DFT results

formula & symmetry & system & theory & energy difference ΔE with respect to the unstrained lattice [meV atom⁻¹] & average in-plane normal stress (+ tensile, − compressive) [GPa] \\
\hline
AlGaB$_2$N$_4$ & No. 160 & under biaxial strain of -1% in the (0001) plane & DFT-PBEsol & 3.116 & -5.809 \\